| formula | symmetry | functional | mean Bader basin volume (Ni) [Å³] | mean Bader basin volume (Sc) [Å³] | mean Bader basin volume (N) [Å³] |
|---|---|---|---|---|---|
| NiSc2N2 | I4/mmm | DFT-r2SCAN | 15.9 | 9.0 | 12.3 |